Computed values

When (100) cleavage through a layer of substitutional Re on Mo sites in Mo [Im-3m, cubic] (Re coverage 2.52 atoms nm⁻² or 1 per 4 primitive 1×1 cells, no net cell charge, cleavage through a 1.58 Å interlayer gap) is calculated with r²SCAN+rVV10 on r²SCAN geometries (remark: not checked against measurements; r2SCAN probably overstates the clean faces' magnetism), the change in unrelaxed cleavage energy per Re atom with respect to the pristine crystal is 0.28 eV, the σ_max of the rigid traction–separation curve (estimated at the r²SCAN peak position) is 45.4 GPa and the relative change in maximum cleavage stress with respect to the pristine crystal, estimated at the separation where the r²SCAN traction peaks is 1.8 %.